Simulation summary

GGA-PBE run on Ca3PI3 (space group Pm-3m) finished: total (electronic + ionic) dielectric constant = 26